DFT results

At the RPBE level, NbN (space group Fm-3m) (in compression along [100], other stresses relaxed) (remark: in r2SCAN the structure is unstable, or nearly so, even before it's strained) shows a compressive Cauchy stress at a compressive strain of 0.8% of 4.90 GPa, a compressive Cauchy stress at a compressive strain of 2% of 12.9 GPa, a compressive Cauchy stress at a compressive strain of 4% of 28.3 GPa, a compressive Cauchy stress at a compressive strain of 6% of 48.4 GPa, a compressive Cauchy stress at a compressive strain of 8% of 71.3 GPa and a compressive Cauchy stress at a compressive strain of 10% of 100.2 GPa.